RaCrS2 (space group #129), antiferromagnetic order between adjacent (110) planes by DFT-HSE06 (remark: doubtful: it includes the strain energy of another functional's geometry) → ΔE vs. ferromagnetic start 21.24 meV per Cr atom
W2CrTe4Se2 (space group #156), antiferromagnetic order between adjacent (0001) planes by BEEF-vdW (remark: doubtful: it includes the strain energy of another functional's geometry) → ΔE vs. ferromagnetic start -0.57 meV per Cr atom
BaSrCrNbO6 (space group F-43m), spins alternating (111) planes by DFT-HSE06 (remark: doubtful: it includes the strain energy of another functional's geometry) → ΔE vs. ferromagnetic start -13.53 meV per Cr atom
inverse trirutile Cr2TeO6, antiferromagnetic order between adjacent (100) planes by MS2 (remark: doubtful: it includes the strain energy of another functional's geometry) → ΔE vs. ferromagnetic start -30.16 meV per Cr atom
Ba2Cr4As4N (space group #47), antiferromagnetic order between adjacent (100) planes by SCAN+rVV10 (remark: doubtful: it includes the strain energy of another functional's geometry) → ΔE vs. ferromagnetic start -168.7 meV per Cr atom
CrHfF6 (space group #139), antiferromagnetic order between adjacent (001) planes by HSEsol (remark: doubtful: it includes the strain energy of another functional's geometry) → ΔE vs. ferromagnetic start -4.82 meV per Cr atom
Rb2AgCrI6 (space group #164), treated as non-magnetic by LAK (remark: doubtful: it includes the strain energy of another functional's geometry) → ΔE vs. ferromagnetic start 3249 meV per Cr atom
Sr2CrNbO6 (space group #12), treated as non-magnetic by DFT-PBEsol → ΔE vs. ferromagnetic start 844.4 meV per Cr atom
CrIn2Se2S2 (space group #74), treated as non-magnetic by vdW-DF2 (remark: doubtful: it includes the strain energy of another functional's geometry) → ΔE vs. ferromagnetic start 1187 meV per Cr atom
Sb2CrO2S3 (space group #139), treated as non-magnetic by HISS (remark: doubtful: it includes the strain energy of another functional's geometry) → ΔE vs. ferromagnetic start 2829 meV per Cr atom
zircon-type LuCrO4, treated as non-magnetic by optPBE-vdW (remark: doubtful: it includes the strain energy of another functional's geometry) → ΔE vs. ferromagnetic start 176.9 meV per Cr atom
CrIBr2 (space group C2), spins alternating (001) planes by DFT-HSE06 (remark: doubtful: it includes the strain energy of another functional's geometry) → ΔE vs. ferromagnetic start -1.13 meV per Cr atom